When a freestanding HfO2 membrane with (112) faces and 8 cation layers, derived from the tetragonal P42/nmc polymorph (indices referred to a 3.6 × 3.6 × 5.2 Å cell, in-plane lattice parameters optimized, as-cut areas used, clean surfaces) is calculated with r2SCAN on r2SCAN+rVV10 geometries (remark: not checked against measurements; the film left that phase as it relaxed, and what it became depends on the search), the slab energy in excess of the bulk crystal divided by the total area of both surfaces is 1.277 J/m², the energy measured from that of the bulk P21/c monoclinic structure is 509.7 meV per cation and the unsigned vacuum potential jump ΔV_vac between opposite faces is 0.02 eV.